First-principles data

Within r²SCAN+U, Rb3Ag2FeF9 [P-3m1, trigonal] is found to have a magnetic moment of 0.27 μB per atom. NpBr2Cl2 [Cmmm, orthorhombic] was studied in r²SCAN+rVV10, where its magnetic moment equals 0.00 μB per atom. Rb4Ce3PuTe8 [R-3m] was studied in r²SCAN+rVV10, where its magnetic moment equals 0.25 μB per atom. Within r²SCAN, GdAgO2 [P63/mmc, hexagonal] is found to have a magnetic moment of 0.00 μB per atom. Within r²SCAN+rVV10, Rb6OsP4 [P63mc, hexagonal] is found to have a magnetic moment of 0.00 μB per atom. ZrCoZnAl [F-43m, cubic] was studied in r²SCAN, where its magnetic moment equals 0.00 μB per atom. Within r²SCAN, GdNi3Al9 [R32, rhombohedral] is found to have a magnetic moment of 0.00 μB per atom. Y2CoZn [P4/mmm, tetragonal] was studied in r²SCAN, where its magnetic moment equals 0.00 μB per atom. Within r²SCAN+rVV10, La2YCoBi [P4/mmm, tetragonal] is found to have a magnetic moment of 0.00 μB per atom. Within r²SCAN, Co2Ni2Cu [P-3m1] is found to have a magnetic moment of 0.00 μB per atom. Within r²SCAN+U, Ra2V3HP6O22 [P-1] is found to have a magnetic moment of 0.18 μB per atom. Within r²SCAN+U+rVV10, MgMoF6 [C2/m] is found to have a magnetic moment of 0.00 μB per atom. Mn7ZnN2 [P4/mmm] was studied in r²SCAN, where its magnetic moment equals 1.15 μB per atom. BaV6S8 [R-3] was studied in r²SCAN, where its magnetic moment equals 0.00 μB per atom. Within r²SCAN+rVV10, Cs3Bi3USe8 [R-3m, rhombohedral] is found to have a magnetic moment of 0.00 μB per atom. FeRh9Pt2 [P4/mmm, tetragonal] was studied in r²SCAN, where its magnetic moment equals 0.35 μB per atom.